Calculated properties

orthorhombic NaMn2O4 (space group Pnma) / r2SCAN+U / Mn 3d PDOS per atom integrated over occupied states: 4.8 / occupied Mn 3d band centre relative to the VBM: -4.57 eV / O 2p PDOS per atom integrated over occupied states: 5.0 / occupied O 2p band centre relative to the VBM: -3.96 eV
triclinic C13H21Cl2Ir (space group P-1) / r2SCAN+rVV10 / Ir 5d PDOS per atom integrated over occupied states: 7.3 / occupied Ir 5d band centre relative to the VBM: -1.94 eV / C 2p PDOS per atom integrated over occupied states: 3.2 / H 1s PDOS per atom integrated over occupied states: 0.6 / occupied H 1s band centre relative to the VBM: -4.96 eV / Cl 3p PDOS per atom integrated over occupied states: 5.5
tetragonal ZrFe2SiP (space group I4mm) / r2SCAN / Zr 4d PDOS per atom integrated over occupied states: 3.1 / centroid of the occupied Zr 4d PDOS (EF = 0): -2.96 eV / Fe 3d PDOS per atom integrated over occupied states: 7.1 / centroid of the occupied Fe 3d PDOS (EF = 0): -2.00 eV / Si 3p PDOS per atom integrated over occupied states: 3.0 / centroid of the occupied Si 3p PDOS (EF = 0): -4.23 eV
monoclinic potassium ytterbium double tungstate / r2SCAN / W 5d PDOS per atom integrated over occupied states: 3.1 / occupied W 5d band centre relative to the VBM: -4.08 eV / O 2p PDOS per atom integrated over occupied states: 4.8 / occupied O 2p band centre relative to the VBM: -2.34 eV
orthorhombic Y3Fe2Ge7 (space group Cmmm) / r2SCAN / Ge 4p PDOS per atom integrated over occupied states: 2.8 / centroid of the occupied Ge 4p PDOS (EF = 0): -3.28 eV
monoclinic CuPO4 (space group Cc) / r2SCAN+rVV10 / Cu 3d PDOS per atom integrated over occupied states: 9.0 / occupied Cu 3d band centre relative to the VBM: -2.57 eV / P 3p PDOS per atom integrated over occupied states: 1.0 / occupied P 3p band centre relative to the VBM: -5.34 eV / O 2p PDOS per atom integrated over occupied states: 4.9 / occupied O 2p band centre relative to the VBM: -3.27 eV
tetragonal Nb2Ni2In (space group P4/mbm) / r2SCAN / Nb 4d PDOS per atom integrated over occupied states: 4.3 / centroid of the occupied Nb 4d PDOS (EF = 0): -2.72 eV / Ni 3d PDOS per atom integrated over occupied states: 8.8 / centroid of the occupied Ni 3d PDOS (EF = 0): -2.63 eV / In 5s PDOS per atom integrated over occupied states: 1.0 / centroid of the occupied In 5s PDOS (EF = 0): -6.98 eV
orthorhombic ordered Cs0.5Li0.5I (space group Cmc2_1) / r2SCAN+rVV10 / Cs 5p PDOS per atom integrated over occupied states: 6.0 / occupied Cs 5p band centre relative to the VBM: -7.36 eV / I 5p PDOS per atom integrated over occupied states: 5.7 / occupied I 5p band centre relative to the VBM: -0.96 eV